Simulation summary

Compound  Space group  Functional  Result
Ti3Cu4Si2  P-62m  MACE-MPA-0 (machine-learned potential)  mean atomic volume 14 Å³/atom
HfSi<sub>5</sub>C<sub>6</sub>  R3, no. 146  r2SCAN meta-GGA  lowest q = 0 optical phonon frequency ν<sub>opt</sub> (minus sign if imaginary) 129.2 cm⁻¹; relative permittivity ε<sub>r</sub> (electronic contribution, averaged over directions) 7.869; directionally averaged long-wavelength refractive index 2.805; signed birefringence (n<sub>ε</sub> − n<sub>ω</sub>) 0.083